Task: estimate the r2SCAN+rVV10 on rescaled rev-vdW-DF2 geometries result for inward diffusion of O at the Si-terminated NbSi2(10-12) surface (the most weakly bound atom of an adsorbed layer of 4.9 O atoms/nm² (5 per cell), with the others left on the surface, from its most stable site up to 2.15 Å deep to that 2.15 to 4.3 Å deep) (remark: not checked against measurements; not the effective barrier, as the route passes a lower minimum that would trap the atom).
Answer: transition-state energy relative to the initial state, excluding zero-point energy 2.46 eV

Task: estimate the rev-vdW-DF2 result for near-surface F diffusion into the Si-terminated TaSi₂(101̄2) slab (4.9 fluorine adatoms per square nanometer (5 per cell), all left on the surface but the most weakly bound, which moves from its best buried site no deeper than 2.15 Å to its best site 2.15 to 4.3 Å deep) (remark: not checked against measurements; a host atom moved far off its site; a lower route may have been missed; the saddle leads to a state with a displaced host atom; not the effective barrier, as the route passes a lower minimum that would trap the atom).
Answer: transition-state energy relative to the initial state, excluding zero-point energy 0.95 eV